HSE06+SOC gives electrons in kyawthuite (BiSbO4) in C2/c a S at carrier concentration 1e+18 cm⁻³ and T = 300 K of -517 μV K⁻¹, a S at carrier concentration 1e+19 cm⁻³ and T = 300 K of -320 μV K⁻¹, a S at carrier concentration 1e+20 cm⁻³ and T = 300 K of -134 μV K⁻¹ and a S at carrier concentration 1e+21 cm⁻³ and T = 300 K of -29 μV K⁻¹.
r2SCAN predicts that ReK3ClF6 in #127 (remark: has imaginary modes) has a min. phonon freq. (imag. as negative) of -48 cm⁻¹ and a maximum phonon frequency of 609 cm⁻¹.
r2SCAN+rVV10 gives ZnLiPSe4 in #82 a maximum phonon frequency of 462 cm⁻¹, a maximum longitudinal phonon frequency at the Gamma point of 455 cm⁻¹, a first moment of the normalized phonon density of states of 201 cm⁻¹, a Debye characteristic temperature from the first moment of the phonon spectrum of 386 K, a maximum phonon gap of 63 cm⁻¹ and a zero-point vibrational energy (ZPVE) of 37.4 meV atom⁻¹.
r2SCAN+SOC predicts that holes in ordered Mg0.25Cd0.25Zn0.5O in #121 has a S at carrier concentration 1e+18 cm⁻³ and T = 600 K of 752 μV K⁻¹, a S at carrier concentration 1e+19 cm⁻³ and T = 600 K of 554 μV K⁻¹, a S at carrier concentration 1e+20 cm⁻³ and T = 600 K of 361 μV K⁻¹ and a S at carrier concentration 1e+21 cm⁻³ and T = 600 K of 192 μV K⁻¹.